Crystal & System & Theory & Remark & Initial-state chemical shift of the O 1s binding energy from its mean in the defect-free film [eV] & Initial-state O 1s core-level binding energy shift relative to the same atom in the defect-free structure [eV] \\
\hline
low-density amorphous structure of InGaZnO$_4$ at 4.75 grams per cubic centimetre & O atom (bonded to 1 In, 1 Ga and 1 Zn; 3.52 Å from the defect) at interstitial H (charge +1; as a hydroxyl; nearest metals Ga at 2.5 Å, Ga at 2.5 Å, Zn at 2.6 Å, In at 2.9 Å and In at 3.2 Å) & r2SCAN meta-GGA & not checked against measurements; a learned potential made the glass; the structure isn't a minimum in HSE06; without the cell's charged background, about 0.2 eV higher per unit of positive charge; with the core hole its sign may differ & 0.01 & 0.04 \\